First-principles data

Within DFT-HSE06, CaSnC4N4S4 in C2, #5 (remark: without LO-TO splitting) is found to have a maximum zone-center phonon frequency (no LO-TO splitting) of 2201 cm⁻¹.
Na2Ga2OSe3 in C2, #5 (+1% [010] uniaxial strain, lateral dimensions fixed) was studied in DFT-r2SCAN, where its total energy per atom referenced to zero strain equals 0.485 meV per atom and its uniaxial stress σ (positive in tension) equals 0.681 GPa.
ordered AlP0.5As0.25Sb0.25 in R3m, #160 ((0001) biaxial strain, ε = -1.5%) was studied in TASK, where its calculated bandgap equals 0.71 eV.
Within DFT-PBEsol, RuIr2 in Cmcm, #63 is found to have an electron-phonon resistivity at 300 K of 9.7 micro-ohm cm.
Within PET-MAD-S 1.6 (machine-learned potential), Zr3Ge3N8 in R-3m (remark: without LO-TO splitting) is found to have a maximum zone-center phonon frequency (no LO-TO splitting) of 868 cm⁻¹.
SnPb5O8 in P-1 was studied in r2SCAN+rVV10, where its mean separation ⟨d⟩ between lead and its 3 closest neighbors equals 2.203 Å.
Pd4Se in P-421c, #114 (+3.6% [001] uniaxial strain, lateral dimensions fixed) was studied in PET-OMAD-S (machine-learned potential) (remark: without LO-TO splitting), where its maximum zone-center phonon frequency (no LO-TO splitting) equals 217 cm⁻¹.
NbMoSi4 in P4/mmm, #123 was studied in WC, where its near-Fermi-level density of states (DOS, window half-width ≈ 0.2 eV) equals 0.248 states/eV per atom.
GaBrI2 in P-1, #2 (at a pressure of 4 GPa) was studied in r2SCAN+D3(BJ), where its lowest zone-centre optic mode frequency (negative when imaginary) equals 39.46 cm⁻¹.
CsRbLi2TiSe4 in P2, #3 was studied in DFT-HSE06, where its calculated E_g^dir equals 3.006 eV.
La2Y2O4TeSe in Amm2, #38 (under biaxial strain of +2% in the (001) plane, other dimensions fixed) was studied in DFT-HSE06, where its calculated bandgap equals 2.73 eV.
Within DFT-PBEsol, RuAgZn2 in Fm-3m, #225 is found to have an electron-phonon resistivity at 300 K of 5.0 micro-ohm cm.
Within SOGGA, ordered VW0.5Mo0.5Si2 in Pmm2, #25 is found to have a cell volume per atom of 13.6 Å^3/atom.
Within DFT-PBEsol, ordered Sn0.875Ge0.125 in I-42m, #121 is found to have a formation energy per atom of 0.01 eV atom⁻¹.
Ag2CdGeS4 in I-4 was studied in DFT-PBEsol, where its lowest zone-centre optic mode frequency (negative when imaginary) equals 28.10 cm⁻¹.
W3TaN4 in Pm, #6 was studied in DFT-HSE06, where its near-Fermi-level density of states (DOS, window half-width ≈ 0.2 eV) equals 0.432 states/eV per atom.